MoPt2 in Cmcm, orthorhombic, lead dopant on a molybdenum site (Pb(Mo)), substitution level 1/12 by PET-MAD-S 1.6 (machine-learned potential) -> ΔE_sub 1.85 eV
Sr3Mg2 in P4/mbm, tetragonal, potassium dopant on a strontium site (K(Sr)) (14-fold site), substitution level 1/24 by HSE06 -> electronic density of states near the Fermi level (within about 0.4 eV) 0.867 states/eV per atom
Sc2TiNbGe2 in P-4m2, tetragonal, (001) slab, 14.6-Å-thick slab by r²SCAN -> calculated Eg 0.00 eV
WMoTe4 in Pmn21, orthorhombic, arsenic dopant on a tellurium site (As(Te)) (site 1 of 4), doped with 6.25% arsenic by LDA -> electronic density of states near the Fermi level (within about 0.4 eV) 0.322 states/eV per atom
Cd2SPo in I-42d, tetragonal, (110) slab, 8.9-Å-thick slab by r²SCAN -> ionization potential 5.56 eV
SrGaSi in P-6m2, hexagonal by PBEsol -> calculated Eg 0.00 eV
FeCo4Pd3Pt3Cu in Pm, monoclinic by r²SCAN -> D_calc 12.95 g/cm3, mean nearest-neighbour distance 2.625 Å, lattice parameter c 10.88 Å, β angle of the conventional unit cell 90.03 °, mean nearest-neighbour (NN) distance of platinum for a coordination number of 12 2.667 Å, mean nearest-neighbour (NN) distance of palladium for a coordination number of 12 2.678 Å
CrRh2 in Cmcm, orthorhombic, (010) slab, 20.5-Å-thick slab by HSE12s -> calculated Eg 0.00 eV
SrCuO2 in Cmcm, orthorhombic, (100) slab, 5.4-Å-thick slab by HSE06 (remark: doubtful) -> work function 2.87 eV
CuPbAsO4 in P-1, triclinic, (010) slab, 11.4-Å-thick slab by r2SCAN+SOC -> E_vac − E_CBM 3.58 eV
TiTa4Mn5 in P4/mmm, tetragonal, (110) slab, 4.3-Å-thick slab by PBEsol -> net magnetization 0.47 Bohr magnetons per atom
Rb4PtAs2 in R-3m, Te substituting for As, 1 in 8 by PET-OMat-S (machine-learned potential) -> ΔE_sub -1.32 eV